Within rev-vdW-DF2, the reaction Ta(N(CH3)2)3(NH2)* → Ta(N(CH3)2)2(NH2)* + N(CH3)2* on N-terminated ε-TaN(10-11) is found to have a dTS(Ta-N), breaking bond of 3.48 Å, a ν‡ (magnitude of the imaginary frequency, fixed slab) of 33 1/cm, a net Bader charge of the adsorbate at the transition state of -0.46 e and a zero-point energy correction to the forward activation energy of -0.08 eV.